Q: What does r²SCAN give for Zr3SnO8 (space group P2)?
A: The magnetic moment per atom is 0.0 μB/atom.

Q: What does r²SCAN give for Pd₆TiCa (space group P4/mmm)?
A: The ρ(300 K) for 8 nm × 8 nm wire (r2SCAN, SOC-corrected where applicable) is 30.1 uOhm cm, the Drude relaxation time at room temperature (r2SCAN, with any spin-orbit correction) is 14.7 fs, the ρph(77 K) from Ziman's formula (r2SCAN, with any SOC correction) is 4.55 uOhm cm, the plasma energy ħω_p calculated with r2SCAN, including any SOC shift is 3.67 eV, the phonon-limited TCR at room temperature (r2SCAN, including any SOC correction) is 0.352 % per K and the resistivity anisotropy ρ_max/ρ_min is 1.29.

Task: estimate the r2SCAN+DMFT at 600 K with a fixed double counting, paramagnetic, with an assumed rate for phonons result for Mn₂Ho₂C₃ (space group C2/m) (remark: with mostly assumed scattering).
Answer: ρ_DMFT(600 K) 104 uOhm cm and thermoelectric power calculated within DMFT at 600 K -2.4 μV K⁻¹

Q: What does r²SCAN give for the (116) surface of PrNi2Sn2 (space group I4/mmm) (no spin)?
A: The E_surf is 1.0 J/m^2.

Q: What does r2SCAN+U give for YCr2SbO8 (space group P21)?
A: The rigidity modulus is 34 GPa and the Young modulus is 90 GPa.

Q: What does HSE give for CdCu₂SiTe₂S₂ (space group C2)?
A: The calculated VBM–CBM gap is 1.6 eV.

Q: What does r2SCAN+rVV10 give for the (211) surface of antipolar orthorhombic zirconium(IV) oxide?
A: The E_surf is 1.5 J/m^2.
Measurements on ZrO2 (monoclinic, P21/c) find a mean surface energy of 3.4 J/m² (surface enthalpy, anhydrous surface, averaged over facets, calorimetry on nanoparticles).

Q: What does r2SCAN+rVV10 give for In₅CuSe₄S₄ (space group P4̄2m)?
A: The calculated Eg^dir is 0.55 eV.

Task: estimate the r²SCAN result for Zn2Sn3O8 (space group C2/m).
Answer: volume 12 Å3/atom

Task: estimate the DD-RSH-CAM with spin-orbit coupling result for AlGeO₃ (space group P3̄1m).
Answer: offset of the lowest direct gap above the band gap calculated with DD-RSH-CAM 0.00 eV

Q: What does r²SCAN give for the (110) surface of AlCu₂ (space group I4/mmm)?
A: The electron work function is 4.8 eV.

Task: estimate the r²SCAN result for OsPt4 (space group R-3m).
Answer: magnetic moment per atom 0.0 μB/atom

Task: estimate the HSE result for scheelite-type strontium tungsten oxide.
Answer: calculated Eg^dir 6.05 eV

Task: estimate the r²SCAN result for Fe₄GeAs₃ (space group Pm).
Answer: enthalpy of formation 0.0 eV atom⁻¹

Q: What does r²SCAN give for HfCa₄N₄ (space group P1̄)?
A: The volume is 17 Å3/atom.

Q: What does r²SCAN give for Zr4NiRu3 (space group Im-3m)?
A: The enthalpy of formation is -0.6 eV atom⁻¹.

Q: What does HSE06+D3 give for AlAgSeS (space group Cc)?
A: The calculated Eg^dir is 2.81 eV, the theoretical density is 4.64 g cm⁻³ and the energy above the convex hull of competing phases is 7 meV/atom.

Task: estimate the r²SCAN result for ZnMg₃Y₄ (space group P4/mmm) (remark: the magnetic order is undecided).
Answer: magnetic moment per atom 0.1 μB/atom

Q: What does GGA-PBEsol give for CuLa₄ (space group I4/m)?
A: The magnetic moment per atom is 0.0 μB/atom.

Task: estimate the r²SCAN result for the (001) surface of LaCoNiAs2 (space group I-4m2).
Answer: E_surf 1.0 J/m^2

Task: estimate the r²SCAN result for La₂SeS₂ (space group P3̄m1).
Answer: magnetic moment per atom 0.0 μB/atom

Task: estimate the r²SCAN result for VNb₂C₃ (space group C2/m).
Answer: magnetic moment per atom 0.0 μB/atom

Task: estimate the r²SCAN result for the (32̄1̄2) surface of Sr₆MgSnB₆O₁₈ (space group R3̄).
Answer: E_surf 0.9 J/m^2

Q: What does Boltzmann equation in r2SCAN, with N's mass set to 4 give for wurtsalt ZrZnN₂ (temperature: 300, mass of: N, mass: 4.0)?
A: The average lattice thermal conductivity at room temperature (BTE, r2SCAN) with the atomic mass of one element changed is 9.88 W/m-K, the largest eigenvalue of κ_lat (r2SCAN, phonon BTE, T = 300 K, one element's mass altered) is 10.47 W/m-K, the minimum over directions of the lattice thermal conductivity κl at room temperature from r2SCAN Boltzmann transport with mass substitution on one element is 8.69 W/m-K, the κL,max/κL,min at room temperature (r²SCAN, BTE, mass of one element modified) is 1.21, the orientationally averaged lattice thermal conductivity κl at room temperature with monoisotopic elements and mass substitution on one species (Peierls–Boltzmann equation, r2SCAN) is 10.29 W/m-K and the average phonon linewidth-to-frequency ratio at room temperature from the r2SCAN Boltzmann transport equation with the mass of one element modified is 2.40 %.

Q: What does r²SCAN give for Y2ZrO5 (space group P21/c) (temperature: 300)?
A: The c-axis phonon thermal conductivity κph at room temperature (Boltzmann transport equation, r²SCAN meta-GGA) is 1.61 W/m-K.

Task: estimate the r2SCAN+rVV10 result for In₂AuCuTe₂Se₂ (space group C2).
Answer: theoretical density 6.61 g cm⁻³, energy above the convex hull of competing phases 69 meV/atom and cohesive energy Ec 3.30 eV atom⁻¹

Q: What does r²SCAN give for the (112) surface of MnHfSi (space group Pnma)?
A: The electron work function is 4.2 eV.

Task: estimate the r²SCAN result for CoMn₃B₄ (space group Pm).
Answer: volume 8 Å3/atom

Task: estimate the r²SCAN result for the (130) surface of PdNi₂Sc₆ (space group Immm) (no spin).
Answer: electron work function 3.4 eV

Task: estimate the r2SCAN+U result for Ti₇MnSr₅Ba₃O₂₄ (space group Cm).
Answer: enthalpy of formation -3.3 eV atom⁻¹

Q: What does r²SCAN give for SnAs4O12 (space group Pbcn)?
A: The magnetic moment per atom is 0.0 μB/atom.

Q: What does r²SCAN give for Ga₂CuAsTe₂ (space group I4̄m2)?
A: The volume is 26 Å3/atom.